With rev-vdW-DF2//r²SCAN+rVV10, we obtain for H2 adsorbed on product surface of O-H* + MoOF4 → O-MoOF3* + HF on methylated amorphous SiO2 (a model for SiOCH with 2.8 Si-CH3 and 1.4 OH per square nanometer) (supercell area of 1.45 nm²) (remark: not checked against measurements; one patch of a glass that a learned potential made; the reference surface relaxed to a lower form; the slab may have a lower form) a molecular adsorption energy (negative if bound) of -0.11 eV.
Calculations on gaseous CoCp(CO)(NH3) (name: ammine(carbonyl)(cyclopentadienyl)cobalt) with binary-encounter-Bethe (BEB) theory on Hartree-Fock orbitals with an ωB97M-V threshold (remark: not checked against measurements; Hartree-Fock's electronic state may differ from DFT's; a ground state's spin is unsure) yield a total ionisation cross section σ_ion for 8 eV electrons of 0.274 Å², a total ionisation cross section σ_ion for 10 eV electrons of 1.11 Å², a total ionisation cross section σ_ion for 12 eV electrons of 2.07 Å², a total ionisation cross section σ_ion for 15 eV electrons of 3.51 Å², a total ionisation cross section σ_ion for 20 eV electrons of 6.91 Å² and a total ionisation cross section σ_ion for 30 eV electrons of 12.6 Å².
Calculations on an In atom (bonded to 6 O; to 5 O without the defect; 3.87 Å from the defect) at an O vacancy (charge 0; the missing O was bonded to 3 In and 1 Ga; nearest metals In at 1.9 Å, In at 2.2 Å, In at 2.5 Å, Ga at 3.1 Å and Ga at 3.5 Å) in non-crystalline In-Ga oxide of metal composition In:Ga = 3:1 with HSE06 on r²SCAN geometries (remark: such values missed their lab check, which had only other elements; a learned potential made the glass; it may ionize in a larger cell; includes a lasting rearrangement of the glass; the sign means little, as η is near 1) yield a C_Q(¹¹⁵In) of 232 MHz.
Calculations on a free-standing 1.82 nm thick (100) film of Ta (space group Im-3m) (11 atomic layers) with r²SCAN yield a relaxed interlayer distance between layers 1 and 2 from the top of 1.432 Å, a relaxed interlayer distance between layers 2 and 3 from the top of 1.649 Å and a relaxed interlayer distance between layers 3 and 4 from the top of 1.699 Å.
Calculations on the initial uptake of bis(tert-butylimido)bis(dimethylamido)molybdenum after the inhibitor (dimethylamino)trimethylsilane (100 Pa; a layer with a one-molecule gap in each cell wherever it stays) on bare Mo(110) versus amorphous Si3N4 with 4.3 NH2 and 4.3 NH per nm² (precursor at 10 Pa) with transition-state theory on rev-vdW-DF2//r²SCAN+rVV10 (no better than guessing on published processes) (remark: this method missed its lab check on sticking probabilities; first steps on ideal surfaces, not a film's selectivity; one patch of a glass that a learned potential made; the slab has a lower form; this approach missed its lab check on selectivity; uptake on Mo(110) may be too high) yield an orders of magnitude by which uptake on Mo(110) is faster than on Si3N4 at 150 °C of 6.9, an orders of magnitude by which uptake on Mo(110) is faster than on Si3N4 at 250 °C of 7.3 and an orders of magnitude by which uptake on Mo(110) is faster than on Si3N4 at 350 °C of 7.6.
With PBEsol, we obtain for oxygen vacancy defect in an amorphous ZrO2 capacitor with top and bottom TiN(001) electrodes and 5.2 more oxygen atoms per nm² (1.9 Å from the terminating plane of the electrode at interface 1, local bonding 1 Ti + 2 Zr, density per area 8.6×10¹³ cm⁻²) (remark: one site in one model; only metastable here; includes a wider rearrangement of the stack; only its sign was checked against measurements) an electron barrier shift (positive for an increase in effective work function) of -0.18 eV.
With r²SCAN, we obtain for an O atom (bonded to 1 In and 3 Zn; 3.44 Å from the defect) at an O vacancy (charge +2; the missing O was bonded to 1 In, 1 Ga and 2 Zn; nearest metals Zn at 2.4 Å, Zn at 2.4 Å, Ga at 2.6 Å, Zn at 3.3 Å and Ga at 3.4 Å) in amorphous oxide with a metal composition of In:Ga:Zn = 1:1:2 (remark: not checked against measurements; a learned potential made the glass; includes a lasting rearrangement of the glass; without the cell's charged background, about 0.2 eV higher per unit of positive charge; with the core hole its sign may differ) an O 1s XPS binding energy shift (initial-state approximation) referenced to the mean of all O sites in the defect-free film of -0.02 eV and an initial-state O 1s core-level binding energy shift relative to the same atom in the defect-free structure of -0.17 eV.
With RPBE//r²SCAN+rVV10, we obtain for the removal of one surface atom as NiF2(g) on F/NiSi(010) (coverage 10.6 atoms nm⁻², clean starting surface, Pnma cell with b shortest) (cell area 1.13 nm²) (remark: not checked against measurements; a rebuilt layer, which a real surface needn't reach; an upper bound; the starting surface has a lower form) a lowest-energy removal cost among the sites examined, any ligands taken off the surface of 4.24 eV.
With r²SCAN+rVV10, we obtain for Zr(NEtMe)4 adsorbed on fluorinated α-Al2O3(0001), with 15.3 bridging F per nm² (adsorbed without dissociation, 0.73/nm²) a net Bader charge of the adsorbate of 0.05 e and a vacuum level shift upon adsorption of 0.03 eV.
Calculations on the In–Lu pair (neutral atoms, isolated) (in the lowest electronic state located) with scalar-relativistic r²SCAN yield an energy of the highest occupied orbital at an internuclear distance of 0.4 Å of -4.17 eV, an energy of the highest occupied orbital at an internuclear distance of 0.45 Å of -4.35 eV, an energy of the highest occupied orbital at an internuclear distance of 0.5 Å of -3.42 eV, an energy of the highest occupied orbital at an internuclear distance of 0.6 Å of -3.75 eV, an energy of the highest occupied orbital at an internuclear distance of 0.7 Å of -4.29 eV and an energy of the highest occupied orbital at an internuclear distance of 0.8 Å of -4.14 eV.
Calculations on Ru substituting for Pt in free-standing monolayer 1T-PtSe2 with dielectric-dependent range-separated hybrid r²SCAN yield a charge state with the lowest formation energy at midgap E_F of 0.00 e, a highest thermodynamically stable charge state of 1 e and a stable charge state, min. of -1 e.
With PBEsol on r²SCAN geometries, we obtain for W diffusing by the vacancy mechanism in elemental ruthenium (space group P63/mmc) (substitutional on the Ru site, paired with V_Ru) (remark: not checked against measurements) an E_m (3D) of 2.42 eV, an energy of the highest solute–vacancy exchange transition state above the lowest-energy solute–vacancy pair of 1.84 eV and a solute–vacancy binding energy (positive = attractive) of 0.01 eV.
With RPBE//r²SCAN+rVV10, we obtain for the reaction O(g) → O(surface) on O/W(110) with 1.2 O atoms nm⁻² adsorbed on the originally clean surface (cell area 0.85 nm²) (remark: r2SCAN+rVV10 missed its lab check) a cumulative average reaction energy up to this coverage, starting from zero of -6.71 eV.
Calculations on a primary knock-on germanium atom in germanium (space group Fd-3m) (PKA coordinated by 4 Ge, 144-atom supercell, 0 K, recoil direction [-0.04 -0.73 1], 35° from the direction to a bonded neighbor, impact parameter 0.6 Å with the Ge atom 4.0 Å ahead, single trajectory, PKA energy 51.4 eV) with r²SCAN molecular dynamics yield an E_kin of the PKA at 669.55 fs of 0.40 eV, an E_kin of the PKA at 999.03 fs of 0.49 eV and an E_kin of the PKA at 1494.67 fs of 0.12 eV.
With HSE06, we obtain for regular Hf-O bond near the a-HfO2/a-InGaZn4O7 interface (1.7 Å into the amorphous HfO2 from interface 2, total charge 0, reaction: Hf-O + H2 → Hf-H + H-O) (remark: one path at one site in one model; not checked against measurements) an energy of the initial state with respect to the neutral site plus free H2 of 2.05 eV, an energy at the top of the minimum-energy path relative to the unreacted neutral site and isolated H2 of 2.40 eV and an E_FS relative to neutral site + H2(g) of 1.77 eV.
With transition-state theory on optB88-vdW//r²SCAN+rVV10, we obtain for the reaction O-H* + HfCp2Cl2 → O-Hf(C5H5)Cl2* + CpH (HfCp2Cl2 = dichlorobis(cyclopentadienyl)hafnium) on TiN(111) ending in a complete oxygen layer at the would-be nitrogen sites, with every third O atom bonded to H (0.93 nm² slab cell, gas phase at 10 Pa) (remark: r2SCAN+rVV10 missed its lab check on sticking probabilities; a structure isn't fully relaxed; the path was followed in a higher electronic state; with estimated vibrations) a base-10 logarithm of the unimolecular rate constant from the adsorbed state in s⁻¹ at 250 °C of -3.1.
With DD-r²SCAN, we obtain for Hg replacing Ga in β-gallia (space group C2/m) (Ga site type: 6 × O at mean 2.00 Å, spin polarization 2 μB at q = +1 and 1 μB at q = 0) a ΔQ (+1/0) of 2.06 amu^½ Å and a largest single-atom relaxation between charge states +1 and 0 of 0.19 Å.
With r²SCAN+rVV10, we obtain for a surface Ge atom (bonded to 3 Si, and to Al of the adsorbate; 0.3 Å below the adsorbate-free surface's top heavy atom) beside reacted AlEt3 (split into C4H10Al (on Ge) and C2H5 (on Si)) on adsorbate-free (100) surface of Si0.5Ge0.5 with p(2×2)-ordered tilted dimers (adsorbed at an areal density of 0.82/nm²) (remark: one random arrangement of the alloy; other products may be lower) a shortest Ge–Si bond length of 2.42 Å, a length of the longest germanium–silicon bond of 2.45 Å and a Ge(surface)-Al(adsorbate) bond distance of 2.45 Å.
With r²SCAN, we obtain for N replacing O in indium gallium zinc oxide (space group P2/m) (Ga and Zn ordered in rows, charge -1, Cs symmetry, atom: the defect's N, with 2 Ga and 2 Zn as neighbours) an on-site force constant along the stiffest axis (all other atoms fixed) of 26.4 eV/Å², a middle eigenvalue of the on-site force-constant matrix with all other atoms held fixed of 21.8 eV/Å² and an on-site IFC (softest axis, other atoms fixed) of 11.2 eV/Å².
Calculations on electron-impact ion-pair formation from gas-phase Si(O)H giving SiO⁺ and H⁻ with r²SCAN-D4//ωB97X-D3(BJ) (remark: not checked against measurements) yield a 0 K thermochemical threshold energy of 11.84 eV.
With DD-r²SCAN, we obtain for a vacancy on the C sublattice in 4H-carborundum (most stable configuration of each charge state) (remark: not checked against measurements) a relaxation volume ΔV_rel of the +2 charge state, Fermi energy at the valence band edge of -0.1 Å³, a relaxation volume (charge state +2, electron reservoir at the CBM) of 0.8 Å³, a strain derivative of the defect formation energy, dE_f/dε, for biaxial tension in the (001) plane, q = +2, E_F at the VBM of -49 meV/% and a rate of change of formation energy with axial tensile strain, stress applied along [100] only, charge +2, electron chemical potential at the valence band maximum of -20 meV/%.
With ωB97X-D3(BJ), we obtain for the gas-phase reaction TiCl4 + Si(CH3)(OSiH3)3 → Ti(CH3)Cl3 + SiCl(OSiH3)3 (second reactant: a molecular model of a methyl; surface modeled: a low-k organosilicate) (remark: another of the model's groups binds in the highest saddle, which may lie too low) an entropy change from separated reactants to the transition state on the singlet potential energy surface at 298 K and 1 bar of -219.4 J/(mol K) and a change in zero-point energy on going from the free reactants to the singlet transition state of 6.2 kJ mol⁻¹.
With HSE06 + Boltzmann transport with a constant mean free path, we obtain for Ba2Pd5Ge4 (space group Cmce) (after r2SCAN structural relaxation, unit cell with c < a < b) (remark: the same calculation in r2SCAN missed its lab check; so anisotropic that a polycrystal's value can lie far from the mean) a normal Hall coefficient at 295 K (low field along a, negative for n-type conduction) of -0.252 ×10⁻¹⁰ m³/C, a normal Hall coefficient at 295 K (low field along b, negative for n-type conduction) of 5.50 ×10⁻¹⁰ m³/C, a normal Hall coefficient at 295 K in a weak magnetic field parallel to c (negative for n-type conduction) of 2.64 ×10⁻¹⁰ m³/C and a direction-averaged ordinary low-field Hall coefficient R_H at 295 K (negative for electrons) of 2.63 ×10⁻¹⁰ m³/C.
Calculations on OH adsorbed on Cl-terminated Si(100)-(2×1) with one Cl per dimer atom (coverage 0.85 per nm², reacted: its O on 2 Si, inserted into a surface bond, and in the surface 1 Si-Si bond opened) with rev-vdW-DF2//r²SCAN+rVV10 (remark: not checked against measurements; electrons probably enter the slab's conduction band, so it's sensitive to the cell and method; other products may be lower) yield a ΔE_ads, reactive, from the gas phase (exothermic < 0) of -2.95 eV.
Calculations on the gas-phase dissociative ionization e⁻ + PhOMe → C7H7O (SMILES [CH2]Oc1ccccc1) + H⁺ + 2 e⁻ (parent molecule: anisole) with CCSD(T)//ωB97X-D3(BJ) yield a 0 K thermochemical threshold energy of 17.75 eV.
With r²SCAN+rVV10, we obtain for a free-standing (001) slab of tetragonal (P42/nmc) HfO2 with 6 cation layers (indexed in a 3.6 × 3.6 × 5.2 Å basis, double-sided HF adsorption, 2 per side per 25 Å² cell) (remark: not checked against measurements; it may have no barrier to the lower form; only metastable) an ECoN in cation layer 1 from the surface (mean of both sides) of 6.6, an ECoN in cation layer 2 from the surface (mean of both sides) of 7.15 and an ECoN in cation layer 3 from the surface (mean of both sides) of 7.2.
Calculations on N on O's site in amorphous In-Zn oxide (In:Zn = 2:1) (at an O site originally bonded to Zn at 1.90 Å, In at 2.05 Å, In at 2.08 Å) with r²SCAN (remark: a learned potential made the glass; not checked against measurements, and a related check on crystals missed; one site in one model; includes a lasting rearrangement of the glass) yield an energy of the oxygen vacancy filling reaction with half a molecule of N2 (defect charge 0 unfilled and -1 filled, Fermi level at the conduction band minimum, negative if favoured) of 1.10 eV and an energy of the oxygen vacancy filling reaction with half a molecule of N2 (defect charge +2 unfilled and -1 filled, Fermi level at the conduction band minimum, negative if favoured) of 2.14 eV.
With rev-vdW-DF2, we obtain for atomic Ru adlayer on Al-terminated RuAl(100) (A = 1.07 nm²) (remark: not checked against measurements; at best metastable in rev-vdW-DF2) a ΔE_f per adsorbate at 22.3 nm^-2 vs. Ru(s), mean of 0.56 eV.
With r²SCAN, we obtain for the Σ31 (7-32)[11-2] symmetric tilt grain boundary in fcc Cu (remark: not checked against measurements; a lower structure may exist; may depend on the cell's size) a work of separation per unit area of 2.98 J m-2.
Calculations on an O atom (neighbours Zn at 1.90 Å (which has 4 O), In at 2.12 Å (5 O), Zn at 2.17 Å (5 O), In at 2.18 Å (6 O)) in non-crystalline In-Zn oxide of metal composition In:Zn = 1:3 (quenched sample no. 3, free of defects, convolved with a 1 eV broadening function, energies calibrated on the observed peak of ZnO) with r²SCAN with half a core hole (remark: such values missed their lab check; a learned potential made the glass) yield a photon energy at which the O K-edge absorption cross section first reaches 0.25 Mb of 531.62 eV, an E_centroid (O K-edge XAS, 528–548 eV) of 538.63 eV, a photon energy of the 1st of 4 absorption maxima at the oxygen K edge of 534.1 eV, a position of the 2nd of 4 oxygen K-edge absorption peaks of 538.4 eV, an energy position of peak 3 of 4 in the O K-edge absorption spectrum of 541.7 eV and a photon energy of the 4th of 4 absorption maxima at the oxygen K edge of 547.5 eV.
Calculations on TiRhSi (space group Pnma) (relaxed using the r2SCAN functional, b the shortest axis and c the longest) with HSE06 yield a specific Sharvin conductance, (111) plane of 0.485 ×10¹⁵ S/m².
With r²SCAN+rVV10, we obtain for a free-standing (111) film of 5 cation layers cut from non-polar orthorhombic (Pbcn) Hf0.5Zr0.5O2 (indexed on a 4.9 × 5.7 × 5.2 Å cell, Hf and Zr in alternate planes, at +3% biaxial strain, bare) (remark: not checked against measurements; it may have no barrier to the lower form; only metastable) an average metal–oxygen bond distance for O bonded to 2 cations at the negatively poled surface of 1.98 Å, a mean atoms-in-molecules (AIM) charge per O atom bonded to 2 cations at the negative (P−) polar face of -1.25 e, an average metal–oxygen bond distance for O bonded to 3 cations at the negatively poled surface of 2.17 Å and a mean atoms-in-molecules (AIM) charge per O atom bonded to 3 cations at the negative (P−) polar face of -1.36 e.